Simulation summary

r²SCAN on r²SCAN+rVV10 geometries run on freestanding anatase (I41/amd) TiO2 (112) slab with 6 cation layers, with 1 H2O taken up on each face per 29 Å² cell (remark: not checked against measurements; sensitive to the arrangement of H) finished: size of the vacuum-level shift from one face to the other = 0.00 eV
HISS run on wurtzite gallium nitride (P63mc), point defect N(i), net spin 2 μB at charge +1 and 1 μB at charge 0 finished: configuration coordinate displacement ΔQ for the +1/0 transition = 2.29 amu^½ Å, maximum ionic displacement between the +1 and 0 charge states = 0.28 Å
r²SCAN+rVV10//rev-vdW-DF2 run on reaction of MoCl4 gas with 2 CH3OH gas to form solid molybdenum, 2 HCHO(g) and 4 HCl(g) (remark: this method missed its lab check, putting depositions too far uphill) finished: E_elec(products) − E_elec(reactants) = 3.49 eV, reaction free energy ΔG(T = 200 °C, p_i = 1 bar for each gas) = 1.21 eV, reaction free energy ΔG(T = 300 °C, p_i = 1 bar for each gas) = 0.84 eV, reaction free energy ΔG(T = 400 °C, p_i = 1 bar for each gas) = 0.47 eV
harmonic transition-state theory on r²SCAN+rVV10//rev-vdW-DF2 run on SiClF(ads) → SiCl(ads) + F(ads) on Si-terminated CoSi2(111) (remark: the same calculation in rev-vdW-DF2 missed its lab check on barriers) finished: log10(k_1/s⁻¹), forward step, T = 200 °C = 2.2, log10(k_1/s⁻¹), forward step, T = 300 °C = 4.1, log10(k_1/s⁻¹), forward step, T = 400 °C = 5.4, base-10 logarithm of the per-site reverse rate constant in s⁻¹ at 300 °C and unit coverages = 4.4
r²SCAN on HSE06 geometries run on monoclinic HfO2 (P21/c), Cu on Hf's site, charge -2, spin 1/2, about C1 symmetry, nucleus: O with 1 Cu at 2.11 Å and 3 Hf at 2.12 to 2.22 Å, 2.11 Å from the atom with the most spin (remark: in a test radical the isotropic part was over 25% off the all-electron value) finished: isotropic ¹⁷O HFCC = -45.5 MHz, uniaxial hyperfine constant b of the oxygen-17 nucleus (A∥ = a + 2b) = -14.0 MHz
HSE06 (relaxed in HSE06) run on N on O's site in amorphous InGaZnO4 of low density (5.24 g/cm³), at an O site originally bonded to Ga at 1.91 Å, Zn at 1.95 Å, In at 2.17 Å, Fermi level at the conduction band minimum, against ½N2 and ½O2 (remark: a learned potential made the glass; not checked against measurements, and a related check on crystals missed; one site in one model) finished: E_f (q = +1) = 6.26 eV, E_f (q = 0) = 4.43 eV, E_f (q = -1) = 3.29 eV
DD-PBE0 on HSE06 geometries run on alpha-alumina, V(O)–C(O) center, charge -1, spin 1/2, about C1 symmetry, nucleus: Al with 5 O at 1.89 to 2.08 Å and 1 C at 1.91 Å, 5.68 Å from the atom with the most spin finished: quadrupole coupling constant C_Q(²⁷Al) = -12.5 MHz, site spin magnetisation (Voronoi-cell integration) = 0.036 electrons
DFT-r2SCAN run on O-doped wurtzite AlN with O on 12.5% of anion sites and charge-compensating vacancies on 4.17% of cation sites, stress-free, Al46N42O6 cell finished: piezoelectrically stiffened longitudinal sound velocity along the c axis = 10.77 km s⁻¹